Computed values

interstitial O near the interface of amorphous ZrO2 on amorphous Al2O3, 5.3 Å into the amorphous ZrO2 from interface 1, bonded to 1 O + 2 Zr at charge +2, bonded to 3 Zr at charge -2 by TASK (remark: one site in one model; the glass itself may hold the carrier; the same calculation in HSE06 missed its lab check) => transition level above valence band of amorphous ZrO2 (+1/0) 0.80 eV
an O vacancy with added N near the interface of amorphous ZrO2 on amorphous SiO2, 0.3 Å into the amorphous ZrO2 from interface 1 by DFT-r2SCAN (remark: one site in one model; a metastable level in HSE06; the glass itself may hold the carrier; the same calculation in HSE06 missed its lab check) => transition level above valence band of amorphous ZrO2 (+1/0) 0.86 eV, transition level above valence band of amorphous ZrO2 (0/-1) 0.98 eV